diffusion of the interstitial H along the (114)[1-10] symmetric tilt grain boundary in C11b MoSi2 by PBEsol (remark: not checked against measurements) -> segregation energy relative to the same defect in bulk MoSi₂ (negative = favourable) -0.85 eV